Q: What does DFT-PBE give for a two-dimensional structure of MoReS$_{4}$?
A: The vacuum work function is 4.50 eV.

Task: estimate the Tersoff (force field) result for GeSi$_{5}$ [I$\bar{4}$m2, tetragonal] (remark: without LO-TO splitting).
Answer: maximum zone-center phonon frequency (no LO-TO splitting) 525 cm-1

Task: estimate the DFT-PBEsol result for Ta$_{2}$Nb$_{2}$As$_{4}$SbP$_{3}$ [Cm, monoclinic].
Answer: atomic volume 17.5 Å³/atom

Q: What does DFT-PBEsol give for Ge$_{3}$Si$_{3}$N$_{8}$ [R3, rhombohedral] (-2.4% biaxial strain in the (10-10) plane)?
A: The atomic volume is 10.1 Å³/atom.